DFT results

r2SCAN meta-GGA predicts that the (210) face of ZnCu2Zr in Fm-3m, No. 225 has an E_surf of 2.0 J m-2.

r2SCAN meta-GGA predicts that the (20-25) face of Zr6ON in R-3, No. 148 has an E_surf of 2.0 J m-2.